rev-vdW-DF2 run on decomposition of chemisorbed or physisorbed CH2NH2 to surface-bound CHNH2 and H on Al/Ir-terminated IrAl(110) (remark: not checked against measurements) finished: reaction energy with each species adsorbed separately = -0.29 eV
DD-r²SCAN run on beta-Ga2O3 (C2/m), Te on O's site, on the O site with 3 Ga neighbours at a mean 1.91 Å, net spin 1 μB at charge +5 and 0 μB at charge +4 (remark: it has rearranged away from the named sites; one charge is never the lowest (negative U); the same atoms are lower as another defect; an unsure charge correction; from an extrapolated curve; such barriers missed their lab check, and real ones can be far lower) finished: classical electron capture barrier at charge +5 from the configuration coordinate diagram = 1.47 eV
ωB97M-V//r²SCAN+rVV10 run on SiMe3(OEt) adsorbed on diamond(100)-(2×1), with one H on each dimer atom, 0.99 intact molecules per nm² (remark: not checked against measurements) finished: E_ads (negative for stable adsorption) = -0.61 eV
HSE06-D3(BJ)//r²SCAN+rVV10 with a CCSD(T) cluster correction run on H-covered Ge(110), reaction SnCl2(g) + H* → SnHCl2* (insertion in a surface bond) at a surface Ge atom, 1.36 nm² cell (remark: not checked against measurements) finished: E_a from the adsorbed state = 1.59 eV, ΔE_TS with reactants at infinite separation as reference = 0.91 eV, activation energy for the back reaction = 1.61 eV
HISS run on Si dangling bond (backed by one Ge, one O and one Si) near the interface of HfO2/SiO2 on Si0.5Ge0.5(001) strained to Si, 0.7 Å into the Si0.5Ge0.5 from interface 1, the upper (001) face of Si0.5Ge0.5 against SiO2, total charge 0, reaction: Si• + H2 → Si-H + H (remark: one path at one site in one model; the released atom ends up bonded, not free; the same calculation in HSE06 missed its lab check) finished: IS energy referenced to the separated reactants, neutral dangling bond and gas-phase H2 = 0.10 eV, apparent activation energy relative to the separated neutral dangling bond and gas-phase H2 = 1.16 eV, energy of the reaction-path end point relative to the neutral dangling bond and H2 at infinite separation = 0.27 eV, asymptotic reaction energy (separated reactants to separated products) = 0.92 eV
HSE06 on r²SCAN geometries run on amorphous phase of InGaZnO4 (270 K/ps quench), H atom (of a hydroxyl; nearest O at 0.977 and 1.98 Å; its O has Zn at 2.00 Å (which has 4 O), In at 2.16 Å (5 O), In at 2.60 Å (6 O)) at interstitial H (charge +1; as a hydroxyl; nearest metals Zn at 2.3 Å, In at 2.5 Å, Zn at 2.8 Å, In at 2.9 Å and Zn at 3.1 Å) (remark: such values missed their lab check, which had only other elements; a learned potential made the glass) finished: C_Q (e²qQ/h) of ²H = 0.264 MHz, electric field gradient asymmetry parameter = 0.05
HSE06-D3//r²SCAN+rVV10 run on pyridine adsorbed on hydroxylated monoclinic HfO2(-111), with 2.3 terminal OH, 2.3 bridging OH and 2.3 H2O per nm², coverage 0.76 per nm², intact (remark: not checked against measurements) finished: E_ads (negative for stable adsorption) = -1.27 eV
PBE0-D3(BJ)/SMD//B3LYP-D4 with no outer waters and a literature proton hydration energy run on dissociation of [Fe(C6H6O7)(H2O)4]⁺ into [Fe(C6H5O7)(H2O)3], H2O and H⁺ in water, ligand, in any protonation state: citrate (remark: the same calculation in ωB97M-V/SMD missed its lab check; the method's mean absolute error on like measurements is 4.1 log units) finished: dissociation constant (pKa, 25 °C) = -1.6
ωB97X-D3(BJ) run on gaseous OsO2F2⁺, doublet, cation of: difluorodioxoosmium finished: q_Hirshfeld(Os) = 1.18 e, Hirshfeld net atomic charge on each oxygen = -0.04 e, Hirshfeld net atomic charge on each fluorine = -0.05 e, Hirshfeld spin population on the Os atom = 0.64, integrated spin density on each O atom (Hirshfeld partitioning) = 0.06, integrated spin density on each F atom (Hirshfeld partitioning) = 0.12
DFT (PBEsol) run on rutile TiO2 with 1 Al for Ti and 1 F for O in 8 formula units, lowest arrangement found, (110) film at +2% biaxial strain, space group P1, the ideal rutile cell's axes a ≤ b (remark: the same calculation in r2SCAN+rVV10 missed its lab check; the cell is polar, so this may be a frozen ferroelectric's response; r2SCAN+rVV10 missed a lab check of how strain shifts anatase's soft mode; undoped rutile TiO2 comes out much too soft) finished: a-axis soft-mode frequency = 62 cm-1, wavenumber of the soft transverse optical phonon polarised along b = 62 cm-1, wavenumber of the soft transverse optical phonon polarised along c = 62 cm-1, a-axis soft-mode contribution normalized to the a-axis ionic dielectric constant = 0.27, soft-mode share of the b-axis lattice permittivity = 0.20, ratio of the soft-mode dielectric strength to the ionic permittivity along c = 0.44
r²SCAN+rVV10 run on pristine rhodium (111) substrate, surface Rh atom (bonded to 9 Rh, and to Al of the adsorbate; level with the adsorbate-free surface's top heavy atom) beside reacted AlCl3 (split into AlCl2 (on Rh) and Cl (on Rh)), surface coverage 1.01 nm⁻² (remark: other products may be lower) finished: shortest Rh–Rh bond = 2.61 Å, largest bond length d(Rh–Rh) = 2.76 Å, Rh–Al bond length to the adsorbate = 2.38 Å
DD-RSH-CAM run on FeSi-type RuSi, As-for-Si substitution (As(Si)) (remark: an unsure finite-size correction; spin-orbit coupling matters here, and is left out; a less sure level; this method missed its lab check) finished: charge-state transition level (+/0) referenced to the VBM = 0.30 eV, charge-state transition level (+/0) under the CBM = 0.16 eV